DFT results

* clean (100) surface of TiN, reaction MoCl5 → MoCl4* + Cl* at a full inhibitor layer of isopropanol (bound by iPrOH → C3H7O* + ½ H2; 5.0 per nm²), 1.78 nm² supercell, gas pressure 10 Pa: transition-state theory on optB88-vdW//r²SCAN+rVV10 (remark: not checked against measurements; a product has no bond to the surface, and might desorb; each molecule is taken to wait as the bound ion; from a constrained structure, not a true saddle; with estimated vibrations) log10 of the reverse rate constant in s⁻¹ (400 °C) 8.9